Simulation summary

bare Ir(111), surface Ir atom (bonded to 9 Ir, and to N of the adsorbate; 0.2 Å above the adsorbate-free surface's top heavy atom) beside reacted ZrCp(NMe2)3 (split into C9H17N2Zr (on Ir) and C2H6N (on Ir)), coverage 0.98 per nm² by r2SCAN on r2SCAN+rVV10 geometries (remark: other products may be lower) -> ground-state q_Bader(Ir) 0.22 e, final-state partial charge on Ir from Bader analysis, including the charge of the core hole 0.05 e
one Ir interstitial in FSG (SiOF) with 7% F, charge 0, mean over cells by r²SCAN (remark: the glass is a bond-switching model) -> atoms-in-molecules charge of Ir in the pre-migration state -0.14 e, total magnetization at the starting point of the migration path 1 μ_B, nearest-neighbour distance of Ir in the initial state of migration 1.90 Å, strain energy of the glass in the initial state of migration 6.00 eV